Simulation summary

ωB97M-V/SMD//B3LYP-D4 with no outer waters predicts that aqueous [Pd(C3H4N2)2(H2O)2]²⁺ (square planar, singlet, ligand bound by 2 ring N, protonated at ring N ×2; ligand, in any protonation state: pyrazole) has a Wiberg bond order from Pd to the ligand's ring N of 0.46 and a Wiberg bond order from Pd to water of 0.26.